DFT results

Within r2SCAN+rVV10, Ce1 K3 Pu2 Se6 (C2/m) is found to have a depth of the opposite-spin VBM below the overall VBM of 1.65 eV and an E_CBM(opposite spin) − E_CBM of 1.00 eV.